DFT results

According to r²SCAN+rVV10, the reaction O-H* + RuCpEt(CO)2 → O-Ru(C5H5)(CO)2* + C2H6 (RuCpEt(CO)2 = dicarbonyl(cyclopentadienyl)(ethyl)ruthenium) at a full inhibitor layer of acetic acid (bound by AcOH + OH* → C2H3O2* + H2O; 3.4 per nm²) on amorphous SiO₂ with 4.1 OH/nm² (in-plane cell area 1.45 nm²) (remark: not checked against measurements; a spectator ligand has slipped on or left its metal; one patch of a glass that a learned potential made; the slab has a lower form) has a reaction energy to the adsorbed products, relative to the separated reactants of 0.55 eV. According to transition-state theory on r²SCAN+rVV10, HfCl4 adsorbed on a full inhibitor layer of CF3C2H4SH (bound by CF3C2H4SH → C3H4SF3* + ½ H2; 5.7 per nm²), less one molecule per cell, on bare Ru(0001) (1.57 nm² cell) (remark: not checked against measurements; the reference layer relaxed to a lower form; with estimated vibrations) has a log10[k_des,mol (s⁻¹)] at 150 °C of 12.7. At the transition-state theory on HSE06-D3(BJ)//r²SCAN+rVV10 level, diethylzinc adsorbed on a full inhibitor layer of butanethiol (bound by BuSH + OH* → C4H9S* + H2O; 3.3 per nm²) on amorphous HfO₂ with 6.7 OH/nm² (1.19 nm² surface unit cell, gas-phase pressure of 10 Pa) (remark: not checked against measurements; one patch of a glass that a learned potential made; with estimated vibrations) shows a log10 θ_eq of the intact molecule at 250 °C, neglecting reactions of -7.6. At the HSE06-D3(BJ)//r²SCAN+rVV10 level, the reaction N-H* + Ir(MeCp)(chd) → N-Ir(MeCp)(chd·H)* (Ir(MeCp)(chd) = (1,3-cyclohexadiene)(methylcyclopentadienyl)iridium) on a-Si₃N₄ with 4.3 NH₂/nm² and 4.3 NH/nm² (in-plane cell area 1.16 nm²) (remark: not checked against measurements; its edge-sharing tetrahedra may be unusually reactive; one patch of a glass that a learned potential made; the slab has a lower form) shows a reaction energy to the adsorbed products relative to the separated reactants (annealed surface) of 0.01 eV. According to transition-state theory on r²SCAN+rVV10, the reaction Ru(tmm)(CO)3 → Ru(tmm)(CO)2* + CO* (Ru(tmm)(CO)3 = tricarbonyl(trimethylenemethane)ruthenium) at a full inhibitor layer of pinacolborane (bound by HBpin → HBpin*; 2.2 per nm²) on pristine TiN(100) (1.78 nm² surface unit cell, gas-phase pressure of 10 Pa) (remark: not checked against measurements; from a constrained structure, not a true saddle; with estimated vibrations) has an Arrhenius activation energy of the reaction from the adsorbed state at 250 °C of 1.19 eV, a log10(A / s⁻¹) for the reaction from the adsorbed state at 250 °C of 11.3, a log10 of the rate constant from the adsorbed state in s⁻¹ at 250 °C of -0.2, a log k_b (base 10, backward reaction, s⁻¹) at 250 °C of 8.4 and a log₁₀ of the forward reaction rate per surface site (s⁻¹) at 250 °C, back reaction ignored of -10.7. According to transition-state theory on optB88-vdW//r²SCAN+rVV10, the reaction Mo(PhEt)2 → Mo(PhEt)* + PhEt* (Mo(PhEt)2 = bis(ethylbenzene)molybdenum) at a full inhibitor layer of acetylacetone (enol) (bound by Hacac → C5H7O2* + ½ H2; 3.3 per nm²), less one molecule per cell, on pristine Mo(110) (1.54 nm² surface unit cell, gas-phase pressure of 10 Pa) (remark: not checked against measurements; a by-product's leaving isn't counted; a spectator ligand has slipped on or left its metal; from a constrained structure, not a true saddle; other bonds change too; the top may be a constrained point on the way into the layer; with estimated vibrations) has a log₁₀ of the net reaction rate per surface site (s⁻¹) at 150 °C, side reactions ignored of -23.9, a log₁₀ of the net reaction rate per surface site (s⁻¹) at 250 °C, side reactions ignored of -19.6 and a log₁₀ of the net reaction rate per surface site (s⁻¹) at 350 °C, side reactions ignored of -16.5. At the rev-vdW-DF2//r²SCAN+rVV10 level, the reaction CoCp(CO)2 → Co(C5H5)(CO)* + CO* (CoCp(CO)2 = dicarbonyl(cyclopentadienyl)cobalt) on pristine Cu(111) (in-plane cell area 0.88 nm²) (remark: not checked against measurements; a structure isn't fully relaxed) shows a reaction energy to the adsorbed products, relative to the separated reactants of -1.06 eV. At the transition-state theory on optB88-vdW//r²SCAN+rVV10 level, HfCl4 adsorbed on a full inhibitor layer of pyridine (bound by pyridine → C5H4N* + ½ H2; 5.2 per nm²) on bare cubic TaN(100), distorted (1.54 nm² cell) (remark: not checked against measurements; its electronic state is in doubt; the ideal slab's distortion is peculiar to this cell; the reference layer relaxed to a lower form; with estimated vibrations) shows a log10[k_des,mol (s⁻¹)] at 150 °C of 11.9 and a log10[k_des,mol (s⁻¹)] at 250 °C of 12.8. At the r²SCAN+rVV10 level, H2 adsorbed on a-Ta₂O₅ at 4.7 OH nm⁻² with surface-bound O-Mo(PhEt)(PhEt·H)* from the bis(ethylbenzene)molybdenum + O-H* step that moves H onto a PhEt ring (in-plane cell area 1.27 nm²) (remark: includes a rearrangement of the surface; one patch of a glass that a learned potential made; the precursor's own reaction is doubtful; the slab has a lower form) shows a supercell dipole moment change due to adsorption, positive when the positive end points to the vacuum of 0.32 e Å, a ΔZPE for adsorption of 0.06 eV and a ΔS_ads^harm at 250 °C, 1 bar of -77 J/(mol K). According to rev-vdW-DF2//r²SCAN+rVV10, the reaction O-H* + MoF6 → O-MoF5* + HF on Si₀.₅Ge₀.₅(100) carrying OH on the Si and H on the Ge of each dimer, alternately on either side of the row (in-plane cell area 1.22 nm²) (remark: not checked against measurements; one random arrangement of the alloy) has a reaction energy to the adsorbed products, relative to the separated reactants of -1.20 eV, a ΔE_rxn (separated reactants → separated products) of -0.88 eV and a by-product desorption energy of 0.32 eV. At the r²SCAN+rVV10 level, the reaction O-H* + SiMe2(NMe2)2 → O-SiMe2(NMe2)* + HNMe2 (SiMe2(NMe2)2 = bis(dimethylamino)dimethylsilane) on wurtzite CoO(0001) with 5.7 bridging OH per nm² (a model of cobalt's native oxide) (1.40 nm² cell) shows an interatomic distance across the newly formed Si–O bond in the relaxed product of 1.64 Å. At the transition-state theory on optB88-vdW//r²SCAN+rVV10 level, the reaction [C4H7O]* + MoO2Cl2 → Cl* + [C4H7O]MoO2Cl* at a full inhibitor layer of butanal (bound by butanal → C4H7O* + ½ H2; 6.1 per nm²), less one molecule per cell, on pristine Co(0001) (1.47 nm² surface unit cell, gas-phase pressure of 10 Pa) (remark: not checked against measurements; from a constrained structure, not a true saddle; the reference layer relaxed to a lower form; the top may be a constrained point on the way into the layer; with estimated vibrations) shows a log10 of the rate constant from the adsorbed state in s⁻¹ at 400 °C of 11.4. According to transition-state theory on rev-vdW-DF2//r²SCAN+rVV10, bis(acetylacetonato)dioxomolybdenum adsorbed on a full inhibitor layer of acetic acid (bound by AcOH + OH* → C2H3O2* + H2O; 5.4 per nm²) on amorphous Al2O3 with 7.2 OH per nm² (1.11 nm² cell) (remark: not checked against measurements; crowded by its periodic images; one patch of a glass that a learned potential made; the reference layer relaxed to a lower form; the slab has a lower form; with estimated vibrations) has a molecular desorption activation energy from the local Arrhenius slope at 250 °C of 0.68 eV, a log10[k_des,mol (s⁻¹)] at 150 °C of 10.5, a log10[k_des,mol (s⁻¹)] at 250 °C of 12.0 and a log10[k_des,mol (s⁻¹)] at 350 °C of 13.1. According to optB88-vdW//r²SCAN+rVV10, the reaction C4H9S* + H2O → BuSH + OH* at a full inhibitor layer of butanethiol (bound by BuSH → C4H9S* + ½ H2; 6.1 per nm²) on bare W(110) (1.48 nm² cell) (remark: r2SCAN+rVV10 missed its lab check on layers' densities and losses; includes a rearrangement of the surface) has an E_TS − E_IS, with the adsorbed state as initial state (IS) of 0.41 eV. According to transition-state theory on optB88-vdW//r²SCAN+rVV10, bis(ethylcyclopentadienyl)ruthenium adsorbed on a full inhibitor layer of (dimethylamino)trimethylsilane (bound by SiMe3(NMe2) + H* → SiC3H9* + C2H7N; 2.3 per nm²), less one molecule per cell, on hydroxylated rutile SnO₂ (110) slab with 4.7 terminal OH/nm² and 4.7 bridging OH/nm² (1.29 nm² surface unit cell, gas-phase pressure of 10 Pa) (remark: not checked against measurements; sensitive to the slab's thickness; with estimated vibrations) has a log10 θ_eq of the intact molecule at 250 °C, neglecting reactions of -2.5. At the transition-state theory on rev-vdW-DF2//r²SCAN+rVV10 level, HfCl4 adsorbed on a full inhibitor layer of acetylacetone (enol) (bound by Hacac + OH* → C5H7O2* + H2O; 2.8 per nm²), less one molecule per cell, on native copper oxide modeled as Cu₂O(100) with 5.6 bridging OH nm⁻² (1.43 nm² surface unit cell, gas-phase pressure of 10 Pa) (remark: not checked against measurements; with estimated vibrations) shows a log10 θ_eq of the intact molecule at 250 °C, neglecting reactions of 0.0.